Computed values

crystal	symmetry	system	functional	remark	result
Ni4Cu5Sn3	P3m1	-	DFT-PBEsol	-	DOS within ~0.4 eV of EF 0.461 states/eV per atom
W3ZrSe4Te4	P3m1	-	PW91	-	DOS within ~0.4 eV of EF 0.279 states/eV per atom
GaB12C2	R-3m	-	PBE+D3(BJ)	doubtful: the average over energy may be far from the value at the Fermi level itself, and can even change the other way	DOS within ~0.4 eV of EF 0.126 states/eV per atom
Mg14AlSb	P-6m2	under biaxial strain of -3.6% in the (10-10) plane	DFT-PBE	-	DOS within ~0.4 eV of EF 0.375 states/eV per atom; mean in-plane stress σ∥ (positive = tensile) -3.030 GPa
Mo3ReS5Se3	P3m1	uniaxial strain ε = -1.2% along [11-20]	rev-vdW-DF2	-	DOS within ~0.4 eV of EF 0.235 states/eV per atom; strain energy Es 1.475 meV/atom; uniaxial tensile stress (negative in compression) -2.154 GPa
μ-Mo6Co7	-	under biaxial strain of +0.8% in the (0001) plane	WC	-	DOS within ~0.4 eV of EF 1.173 states/eV per atom; spin polarization near the Fermi level -5.67 %; largest single-site spin moment (m_max) 1.043 Bohr magnetons
BaHfNi4Al6	P6/mmm	uniaxial strain ε = -3% along [1-100]	revPBE	-	DOS within ~0.4 eV of EF 0.558 states/eV per atom
VS	Cmcm	-	DFT (r2SCAN)	-	DOS within ~0.4 eV of EF 0.758 states/eV per atom
ZrRu2	P6_3/mmc	at a pressure of 4.5 GPa	DFT-PBE	-	DOS within ~0.4 eV of EF 1.028 states/eV per atom
Nb4AlC3 MAX phase	-	applied [1-100]–[11-20] shear of +2.4%	DFT-PBE	-	DOS within ~0.4 eV of EF 0.297 states/eV per atom; strain energy Es 3.647 meV/atom; τ_shear 3.637 GPa
Si3C2Ge	P3m1	at a pressure of 3 GPa	GFN1-xTB (tight binding)	-	DOS within ~0.4 eV of EF 0.279 states/eV per atom
TaVO4	P-42_1m	ferromagnetic order	DFT-PBE	-	DOS within ~0.4 eV of EF 0.324 states/eV per atom; spin polarization near the Fermi level 96.48 %; largest single-site spin moment (m_max) 1.696 Bohr magnetons
NbSn2	Fddd	uniaxial strain ε = +1.2% along [001]	DFT-PBEsol	-	DOS within ~0.4 eV of EF 0.531 states/eV per atom; strain energy Es 1.596 meV/atom; uniaxial tensile stress (negative in compression) 1.909 GPa
TaNbC2	Fd-3m	-	MS2	-	DOS within ~0.4 eV of EF 0.329 states/eV per atom
HfNb2TiO8	Pmm2	-	optB88-vdW	doubtful	DOS within ~0.4 eV of EF 0.559 states/eV per atom; spin polarization near the Fermi level 20.91 %
ZrGe	Cmcm	-	DFT-PBEsol	-	DOS within ~0.4 eV of EF 0.413 states/eV per atom